Mg2 Pb3 S5 (R-3m, #166) (uniaxial [1-100] strain of +1%) was studied in MACE-MPA-0 (machine-learned potential), where its E_strain equals 0.388 meV per atom and its uniaxial stress (+ tensile, − compressive) equals 0.534 GPa.
wurtzite InN (P63mc) (+5.4% shear strain between [1-100] and [11-20]) was studied in PET-OMAD-S+D3(BJ) (machine-learned potential), where its E_strain equals 6.621 meV per atom and its τ equals 2.636 GPa.